Calculated properties

Crystal, Case, Functional, Remark, Result
I in place of one Si atom 0.3 Å below the Si-terminated C49-TiSi2(021) surface, "axes a < c < b, I relaxes off the site", RPBE on rescaled rev-vdW-DF2 geometries, the same calculation in rev-vdW-DF2 missed its lab check on pure metals; the real surface would probably be partly covered by its own adatoms, formation energy of substitutional I on the Si site relative to HI(g) − 1/2 H2(g) and Si(s) -0.65 eV; segregation energy relative to the equivalent site 5.1 Å below the surface (negative if this site is favored) -4.34 eV
substitutional Ti impurity at a lattice site 1.8 Å beneath the (100) surface of Ir, -, rev-vdW-DF2, "this method missed its lab check on pure metals; the real surface reconstructs, unlike this one", formation energy of substitutional Ti on the Ir site (referenced to the elemental solids) -2.85 eV; segregation energy relative to the equivalent site 3.8 Å below the surface (negative if this site is favored) -0.46 eV
Al/Rh-terminated (110) face of RhAl with one arsenic atom substituted at a top-layer aluminum site, -, BEEF-vdW on rescaled rev-vdW-DF2 geometries, the same calculation in rev-vdW-DF2 missed its lab check on pure metals, ΔE for host + AsH3(g) → host with As in place of one Al + 3/2 H2(g) + Al(s) -0.24 eV; segregation energy relative to the equivalent site 4.3 Å below the surface (negative if this site is favored) -2.17 eV
substitutional H impurity at a lattice site 2.1 Å beneath the (111) surface of Cu, "H sits at the side of the vacancy, whose formation is included", BEEF-vdW on rescaled rev-vdW-DF2 geometries, "the same calculation in rev-vdW-DF2 missed its lab check on pure metals; metastable, as the impurity lies lower away from the site", "substitution energy (H taken from gaseous ½ H2, Cu returned to solid Cu) 1.28 eV; segregation energy relative to the equivalent site 4.1 Å below the surface (negative if this site is favored) -0.09 eV"